First-principles data

Sr2ZnTiS5 [Cmc21] was studied in r²SCAN, where its main component Vzz of the EFG tensor at Zn equals 8.25 ×10²¹ V/m², its EFG asymmetry (Zn) equals 0.34, its unsigned quadrupole coupling constant (QCC) of Zn equals 24.3 MHz, its highest NQR transition frequency for Zn equals 7.14 MHz, its main component Vzz of the EFG tensor at Ti equals -4.08 ×10²¹ V/m² and its EFG asymmetry (Ti) equals 0.37.